Q: What does r²SCAN+rVV10 and HSE06 give for MnC6H2O4N2·2H2O (space group P-1, triclinic)?
A: The highest infrared-active longitudinal optical mode frequency is 3443 1/cm.

Task: estimate the PBEsol+U result for Sr$_{2}$YWO$_{6}$ (space group P2$_{1}$/c, monoclinic).
Answer: highest infrared-active longitudinal optical mode frequency 711 1/cm